{"compound": "non-crystalline SiCN hydrogenated to 39 at.% H (cell formula Si36N22C28H54)", "system": "reaction Si-H + H2 → Si-H + H2 of one molecule with one Si-H bond, at one 1.48 Å bond picked as typical, with the attacked Si bonded to 1 H, 1 N and 2 C, and the leaving H to 1 Si, in the product", "method": "r2SCAN+rVV10", "remark": "the glass is a bond-switching model", "Bader charge of the attacked Si [e]": 2.81, "Bader charge of the molecule's attacking H [e]": -0.67}
{"compound": "organosilica glass (SiCOH) with Si:CH3 = 3:2 (model composition Si27C18O45H54)", "system": "reaction Si-CH3 + NH3 → Si-NH2 + CH4 of one molecule with one Si-CH3 bond, at the saddle point for cleavage of one 1.83 Å bond selected for a low-lying TS, attacked Si coordinated to 3 O and 1 C, departing C to 3 H and 1 Si at 110°, 110° and 113° relative to that bond", "method": "r2SCAN+rVV10", "remark": "the glass is a bond-switching model", "Bader charge of the attacked Si [e]": 3.19, "Bader charge of the leaving C [e]": -0.45, "Bader charge of the molecule's N [e]": -1.51, "Bader charge of the transferred H [e]": 0.46}